We ran ωB97X-D3(BJ) on gaseous CHCl3⁻ (doublet, in loosely held pieces, anion of: trichloromethane) and found that its ZPE correction is 0.442 eV, its lowest harmonic wavenumber ν̃_min is 48 cm-1 and its highest harmonic frequency is 2935 cm-1. When an O atom (bonded to 2 In and 2 Zn; to 2 In and 1 Zn without the defect; 3.61 Å from the defect) at interstitial H (charge -1; as H on metal; nearest metals Zn at 1.8 Å, In at 1.9 Å, Zn at 2.4 Å, In at 3.3 Å and Zn at 3.4 Å) in amorphous 2:1:2 indium-gallium-zinc oxide is calculated with r²SCAN (remark: such values missed their lab check; a learned potential made the glass; usually not the lowest form at this charge; the sign means little, as η is near 1), the ¹⁷O quadrupole coupling constant (C_Q) is 2.36 MHz and the asymmetry parameter η of the electric field gradient tensor is 0.99. We ran CCSD(T)//ωB97X-D3(BJ) on the gas-phase dissociative electron attachment e⁻ + V(O)Me3 → VMe3 + O⁻ (remark: not checked against measurements; some of this molecule's thresholds have a large triples correction) and found that its thermodynamic threshold (T = 0 K) is 5.75 eV. We ran PBEsol on HSE06 geometries on the vacancy–copper complex (v_Zn–Cu_Zn) in wurtzite ZnO [P6₃mc, no. 186] (charge -1, spin 1, about Cs symmetry, nucleus: Zn with 4 O at 1.95 to 2.03 Å, 3.22 Å from the atom with the most spin, mean of 2 alike) and found that its quadrupole coupling constant of ⁶⁷Zn is 8.60 MHz and its spin-up minus spin-down electron count in the atom's Voronoi cell is 0.008 electrons. When gaseous RuOF4 (name: tetrafluorooxoruthenium) is calculated with ωB97M-V//ωB97X-D3(BJ) (remark: a ground state's spin is unsure), the Ru(4d) character of the attached electron's orbital at the anion's equilibrium geometry is 51 %, the O(2p) character of the attached electron's orbital at the anion's equilibrium geometry is 31 %, the F(2p) character of the attached electron's orbital at the anion's equilibrium geometry is 16 % and the rms radius of the anion orbital holding the extra electron after geometry relaxation is 1.4 Å. When the reaction Si-N + HCl → Si-Cl + H-N of one molecule with one Si-N bond in a-Si₃N₄ (at one 1.65 Å bond picked as typical, with the attacked Si bonded to 4 N, and the leaving N to 2 Si at an angle of 129° to the bond) is calculated with r2SCAN+rVV10 (remark: a learned potential made the glass; other bonds change too; the molecule splits at another bond first; the attacked bond doesn't fully break), the ZPE correction to the reaction energy (from the gas-phase molecule and pristine glass) is 0.19 eV. When the reaction AlClF* → AlCl* + F* on Al-terminated γ-TiAl(110) is calculated with RPBE//rev-vdW-DF2 (remark: this method puts whole depositions too far uphill), the reaction energy E_rxn, non-interacting separate adsorbates is 0.39 eV. When a free-standing (100) slab of polar orthorhombic (Pca21) Hf₀.₅Zr₀.₅O₂ with 6 cation layers (polar axis c, Hf and Zr in alternate planes, 1×2 cell, bare, doped with 1 Ge for Hf per 51 Å² cell, dopants in the second cation layer at the face with the lower vacuum level before doping) is calculated with r2SCAN on r2SCAN+rVV10 geometries (remark: the same calculation in r2SCAN+rVV10 missed its lab check; includes the doped film's leaving its phase with the dopants in the middle), the segregation energy from the film's middle (negative if favorable) is -0.057 eV per Ge. We ran RPBE//r2SCAN+rVV10 on the etch step (*GeCl)(*Si)2SiCl + HCl(g) → (*Si)2SiCl2 + *GeHCl (HCl breaking the Si-Ge dimer bond) on Cl-terminated Si₀.₅Ge₀.₅(100)-(2×1) with one Cl per dimer atom (at the Si that starts bonded to Cl at 2.05, Si at 2.34, Si at 2.36 and Ge at 2.47 Å, whose 2.47 Å bond breaks, 1.22 nm² cell) (remark: r2SCAN+rVV10 missed its lab check on barriers; one random arrangement of the alloy) and found that its activation energy Ea with respect to the adsorbed reactant state is 2.21 eV, its transition-state energy relative to the separated reactants is 2.25 eV, its reverse barrier height is 1.43 eV and its overall barrier height (largest energy of any state relative to any preceding state) is 2.25 eV. When the aqueous reaction with reactants Br₂ and Si(OH)₃(SiH₃) and products SiBr(OH)₃ and SiH₃Br (undissociated molecules at 1 mol/L in pure water, no explicit solvent) is calculated with PBE0-D3(BJ)/SMD//B3LYP-D4 (remark: checked against only a few measurements), the Gibbs free energy change for the reaction at 25 °C is -288.0 kJ mol⁻¹. We ran HSE06//r2SCAN+rVV10 on the reaction HCl(g) → HCl(surface, split or whole) on reorganized amorphous SiO₂ surface with free OH sites after HCl adsorption to a coverage of 5.5 nm⁻² (1.45 nm² cell) (remark: not checked against measurements; a rebuilt layer, which a real surface needn't reach; its edge-sharing tetrahedra may be unusually reactive; one patch of a glass that a learned potential made) and found that its average ΔE of reaction over the coverage range from zero to the present coverage is -0.61 eV and its interval-averaged reaction energy (coverage from 4.1/nm² to the current coverage) is -0.23 eV. When an O atom (bonded to 2 Ga and 1 Zn at 1.84 to 1.98 Å) in amorphous InGaZnO4 of low density (5.53 g/cm³) (defect-free, quenched sample 4) is calculated with HSE06 on r2SCAN geometries (remark: such values missed their lab check; a learned potential made the glass), the ¹⁷O quadrupole coupling constant (C_Q) is 5.15 MHz.